Q: What does RPBE give for Mn at the (11-24)[1-100] symmetric tilt grain boundary in hcp Ru (1.55 solute atoms per nm²) (remark: the same calculation in r2SCAN missed its lab check; the functionals disagree on the sign)?
A: The strongest-binding-site segregation energy, relative to the most stable site in bulk Ru (negative if bound) is -0.20 eV.